[DFT (r2SCAN)] RbCdYF6 (P312): lowest optical phonon frequency at Γ (imaginary shown as negative) = 62.93 cm^-1, mean high-frequency relative permittivity = 1.971, polarization-averaged long-wavelength refractive index = 1.404, birefringence Δn (n_e − n_o) = -0.059
[DFT-PBEsol] Ir2NiSi6 (P-3m1, No. 164): lowest optical phonon frequency at Γ (imaginary shown as negative) = 59.04 cm^-1, phonon-limited in-plane resistivity ρ_ab at 300 K = 17.05 micro-ohm cm, phonon-limited resistivity along the c axis at 300 K = 25.87 micro-ohm cm, EPC constant λ = 0.444, mean free path of electrons at 300 K = 8.272 nm
[MACE-MPA-0 (machine-learned potential)] HfMo5Ge2 (P-4m2, No. 115): lowest optical phonon frequency at Γ (imaginary shown as negative) = 113.7 cm^-1
[DFT-PBEsol] C54 TiGe2 (Fddd, No. 70): lowest optical phonon frequency at Γ (imaginary shown as negative) = 94.12 cm^-1
[DFT-PBEsol] VRuPtPd (Pmmm): lowest optical phonon frequency at Γ (imaginary shown as negative) = 34.35 cm^-1
[DFT-PBEsol] La4Ti3O12 (R-3), +2.25% biaxial strain in the (0001) plane: lowest optical phonon frequency at Γ (imaginary shown as negative) = 69.43 cm^-1, mean high-frequency relative permittivity = 6.100, polarization-averaged long-wavelength refractive index = 2.470, birefringence Δn (n_e − n_o) = -0.193
[DFT (r2SCAN)] rutile-type ZrO2 (P42/mnm): lowest optical phonon frequency at Γ (imaginary shown as negative) = 118.4 cm^-1
[DFT (r2SCAN)] LiYLuF7 (Amm2, No. 38): lowest optical phonon frequency at Γ (imaginary shown as negative) = -255.7 cm^-1, mean high-frequency relative permittivity = 1.997, polarization-averaged long-wavelength refractive index = 1.413
[DFT-PBEsol] Ti2TaAl (Fm-3m, No. 225): lowest optical phonon frequency at Γ (imaginary shown as negative) = 167.1 cm^-1, EPC constant λ = 0.615, mean free path of electrons at 300 K = 2.500 nm
[DFT (r2SCAN)] AlB2-type TiB2 (P6/mmm), -0.75% uniaxial strain along [11-20]: lowest optical phonon frequency at Γ (imaginary shown as negative) = 518.5 cm^-1
[DFT-PBEsol] ScAuIn5 (P4/mmm): lowest optical phonon frequency at Γ (imaginary shown as negative) = 48.34 cm^-1, phonon-limited in-plane resistivity ρ_ab at 300 K = 24.13 micro-ohm cm, phonon-limited resistivity along the c axis at 300 K = 39.80 micro-ohm cm, EPC constant λ = 0.682, mean free path of electrons at 300 K = 5.365 nm
[DFT (r2SCAN)] CsKIn2Pb2 (P4mm): lowest optical phonon frequency at Γ (imaginary shown as negative) = 25.56 cm^-1
[DFT (LDA)] HgPb3Se3Te (R3m): lowest optical phonon frequency at Γ (imaginary shown as negative) = 30.48 cm^-1
[DFT (r2SCAN)] KAlC2O6 (R-3): lowest optical phonon frequency at Γ (imaginary shown as negative) = 128.6 cm^-1, mean high-frequency relative permittivity = 2.471, polarization-averaged long-wavelength refractive index = 1.572, birefringence Δn (n_e − n_o) = -0.173
[DFT-PBEsol] In2Se (P-3m1, No. 164): lowest optical phonon frequency at Γ (imaginary shown as negative) = 83.39 cm^-1
[DFT-PBEsol] GaGeSb2 (R-3m, No. 166): lowest optical phonon frequency at Γ (imaginary shown as negative) = 86.91 cm^-1